Calculated properties

wurtzite AlN [No. 186], Ga_Al-V_Al complex, N↑ − N↓ equivalent to 2 μB at q = -1 and 1 μB at q = -2 by HISS (remark: such barriers missed their lab check, and real ones can be far lower) -> Marcus barrier for electron capture in charge state -1 2.31 eV, Marcus activation energy for hole capture by the defect in charge state -2 1.11 eV
diamond cubic Si [Fd-3m], Ge on Si's site next to Pt on Si's site, net spin 0 μB at charge 0 and 1 μB at charge -1 by HSE06 (remark: the spin is unsure; the pair isn't bound at some charges; other motions may carry the capture; the carrier changes its orbital on the way; such barriers missed their lab check, and real ones can be far lower) -> Marcus activation energy for hole capture by the defect in charge state -1 1.09 eV
beta-Ga2O3 [No. 12], K_Ga center, Ga site surrounded by 6 O atoms averaging 2.00 Å away, m_tot(q = +1) = 1 μB, m_tot(q = 0) = 0 μB by DD-r²SCAN (remark: the same atoms are lower as another defect; the host also self-traps holes; such barriers missed their lab check, and real ones can be far lower) -> Marcus activation energy for hole capture by the defect in charge state 0 0.06 eV
ZrHfO4 [No. 7], Rh_Hf center, N↑ − N↓ equivalent to 0 μB at q = -1 and 1 μB at q = -2 by DD-r²SCAN (remark: a lower electronic state was found; such barriers missed their lab check, and real ones can be far lower) -> Marcus barrier for electron capture in charge state -1 0.17 eV
A-type La2O3, Fe_La center, N↑ − N↓ equivalent to 5 μB at q = 0 and 4 μB at q = -1 by HISS (remark: the carrier changes its orbital on the way; one vibration describes it poorly; such barriers missed their lab check, and real ones can be far lower) -> Marcus barrier for electron capture in charge state 0 0.10 eV
4H-SiC [P63mc], C on Si's site next to Mg on Si's site, on the hexagonal site of Si and the quasi-cubic site of Si, net spin 2 μB at charge 0 and 1 μB at charge -1, in a metastable form at charge -1 by DD-r²SCAN (remark: the spin is unsure; the carrier changes its orbital on the way; such barriers missed their lab check, and real ones can be far lower) -> Marcus activation energy for hole capture by the defect in charge state -1 0.17 eV
α-quartz SiO2 [P3221], C on O's site next to interstitial Cu, net spin 1 μB at charge 0 and 0 μB at charge -1, in a metastable form at charge 0 by HSE06 (remark: one vibration describes it poorly; such barriers missed their lab check, and real ones can be far lower) -> Marcus barrier for electron capture in charge state 0 0.87 eV
monoclinic ZrO2, Mg_Zr center, N↑ − N↓ equivalent to 0 μB at q = 0 and 1 μB at q = -1 by HSE06 (remark: one charge is never the lowest (negative U); one vibration describes it poorly; the host also self-traps holes; from an extrapolated curve; such barriers missed their lab check, and real ones can be far lower) -> Marcus activation energy for hole capture by the defect in charge state -1 0.21 eV